DFT results

We ran PBEsol+DMFT on the (100) face of LaFeSn3 [#107] (film thickness 7.0 Å) and found that its largest local d moment surviving at long times in the paramagnet is 2.109 μB and its maximum equal-time d-shell moment is 2.444 μB.
When Si substituting for Se in 1T-VSe2 [P-3m1] (1 in 18) is calculated with PBEsol+DMFT, the largest local d moment surviving at long times in the paramagnet is 0.784 μB and the maximum equal-time d-shell moment is 1.996 μB.
When CoPtO4 [#109] is calculated with PBEsol+DMFT, the largest local d moment surviving at long times in the paramagnet is 0.149 μB and the maximum equal-time d-shell moment is 1.226 μB.
We ran PBEsol+DMFT on a Vac(Fe)⁰ center in FeMn2S4 [#8] (supercell size: 28 atoms) and found that its largest local d moment surviving at long times in the paramagnet is 3.789 μB and its maximum equal-time d-shell moment is 3.936 μB.